First-principles data

[r²SCAN] amorphous InGaZnO4, O atom (bonded to 2 In and 1 Zn; 3.39 Å from the defect) at an O vacancy holding one H (charge -1; as H on metal; the missing O was bonded to 3 In; nearest metals In at 1.9 Å, In at 2.0 Å, In at 2.2 Å, Zn at 3.0 Å and In at 3.1 Å) (remark: such values missed their lab check; a learned potential made the glass; it may ionize in a larger cell; metals trap two of the electrons, and in HSE06 such forms are almost never as stable as charge +1): ¹⁷O NMR quadrupolar coupling parameter C_Q = 3.46 MHz, EFG tensor asymmetry = 0.23